Simulation summary

Calculations on NbW3O8 (space group Cmmm) (+3% uniaxial strain along [001]) with PBEsol (remark: doubtful: the cells may differ in a second way, such as a distortion that only some of them made, so their differences needn't come from the stated change) yield a mean ε_trans of -0.908 %.